Calculated properties

optB86b-vdW run on a parallel bilayer of GaSe sliding from AbbA BccB to AbbA CaaC stacking, under a vertical pressure of 4 GPa, sites lettered from the bottom, anions in capitals (remark: the same calculation in r2SCAN+rVV10 missed its lab check; sensitive to the choice of valence shells) finished: shear domain-wall width w from the Frenkel-Kontorova (FK) model = 2.28 nm
DFT (LDA) run on two parallel MoSi2N4 layers sliding from AbBcBbA BcCaCcB to AbBcBbA CaAbAaC registry, at -2% biaxial strain, sites lettered from the bottom, anions in capitals (remark: the same calculation in r2SCAN+rVV10 missed its lab check) finished: shear domain-wall width w from the Frenkel-Kontorova (FK) model = 8.71 nm
r²SCAN+rVV10 run on S/S-interfaced GaSe-type In2SSe bilayer, atomic planes Se-In-In-S-S-In-In-Se from the bottom, sliding AbbA BccB to AbbA CaaC, sites lettered from the bottom, anions in capitals (remark: this method missed its lab check) finished: shear domain-wall width w from the Frenkel-Kontorova (FK) model = 3.25 nm
DFT (LDA) run on a bilayer of MoSSe (Se-Mo-S from the bottom) on MoSSe (S-Mo-Se from the bottom) sliding from AbA BcB to AbA CaC stacking, under a vertical pressure of 4 GPa, sites lettered from the bottom, anions in capitals (remark: the same calculation in r2SCAN+rVV10 missed its lab check) finished: shear domain-wall width w from the Frenkel-Kontorova (FK) model = 2.32 nm